Task: estimate the PBEsol ΔSCF on r2SCAN+rVV10 geometries result for a surface O atom (bonded to H and Si, and to In of the adsorbate; level with the adsorbate-free surface's top heavy atom) beside the adsorbed product of the step O-InMe2* + H2O → O-InMe(OH)* + CH4 (earlier: InMe3 binds at O-H and loses Me as CH4) on α-cristobalite SiO2(101) with 4.9 Q³ silanols/nm² (coverage = 0.61/nm2) (remark: its lab check passed, but had no case like this; the product may have lower forms).
Answer: binding energy E_b of the oxygen 1s level with respect to the vacuum level of the surface without adsorbates (calibrated to one measured line) 539.37 eV and O 1s binding energy shift relative to the substrate peak 1.43 eV